| formula | space group | system | theory | remark | result |
|---|---|---|---|---|---|
| the reaction CHCHCHCHCH* + O* → CHCHCHCHC* + OH* on Co(0001) | - | - | rev-vdW-DF2 | - | d(C–H) at the transition state for the bond being cleaved 1.42 Å; hydrogen-oxygen distance in the activated complex (bond being formed) 1.27 Å; magnitude of the TS imaginary frequency with the slab atoms held fixed 1514 cm⁻¹; Bader charge on the adsorbate in the transition state (net) -1.65 e; ZPE correction to the forward barrier -0.09 eV |
| amorphous Ga₂O₃ | - | Ga atom (bonded to 5 O; to 4 O without the defect; 2.37 Å from the defect) at interstitial H (charge -1; as a hydroxyl; nearest metals Ga at 2.4 Å, Ga at 2.4 Å, Ga at 2.5 Å, Ga at 2.8 Å and Ga at 3.2 Å) | LAK on r2SCAN geometries | such values missed their lab check; a learned potential made the glass; metals trap two of the electrons, and in HSE06 such forms are almost never as stable as charge +1; includes a lasting rearrangement of the glass | C_Q(⁷¹Ga) 19.5 MHz |
| BaCuN | C2/c | r2SCAN-relaxed structure, b < c < a | LAK + Boltzmann transport with a constant mean free path | not checked against measurements; its Fermi surface is small, so slight doping could change this greatly; it has a gap, or nearly one, in some functional, so may be no metal | transverse orbital magnetoresistance ratio averaged over three axes for field times mean free path of 100 T nm 5.0 %; transverse orbital magnetoresistance ratio averaged over three axes for field times mean free path of 1000 T nm 230 %; orbital magnetoresistance with field parallel to current (average of three axes, B times mean free path = 100 T nm) 0.83 %; orbital magnetoresistance with field parallel to current (average of three axes, B times mean free path = 1000 T nm) 5.2 % |
| h-BN | P63/mmc | Ge on B's site | DD-RSH-CAM | this method missed its lab check | most positive stable charge 1 e; lowest value of q among the stable charge states -1 e |